Simulation summary

r2SCAN molecular dynamics gives the recoil ejection of F from the surface of Si(100)-(2×1), with one F on each dimer atom (kick 25° from the outward normal at a random open azimuth to the F atom, which has 1 F-Si bond to the surface and is outermost, 1.18 nm² cell at 0 K, one trajectory after a recoil of 7.344 eV) a height of the F atom above its initial position at 7.65 fs of 0.56 Å, a height of the F atom above its initial position at 15.52 fs of 1.02 Å, a height of the F atom above its initial position at 27.09 fs of 1.51 Å and a height of the F atom above its initial position at 44.11 fs of 2.04 Å.